Compound, System, Functional, Remark, Shift in electron barrier height (positive if the EWF increases) [eV]
interstitial F in a stack of orthorhombic Hf0.5Zr0.5O2 between TiN(111) electrodes, "separation of 1.1 Å from the electrode's top atomic plane facing interface 1, areal concentration 6.3×10¹³ cm⁻²", hybrid DFT (HSE06), one site in one model; the oxide holds a little charge at the Fermi level; run without spin; only its sign was checked against measurements, -0.01
an O vacancy in a stack of monoclinic HfO2(010) between TiN(001) electrodes, "4.4 Å from the electrode's outer plane at interface 2, in the monoclinic HfO2, at a site bonded to 4 Hf, 9.4×10¹³ per cm²", LAK, one site in one model; only its sign was checked against measurements, 0.03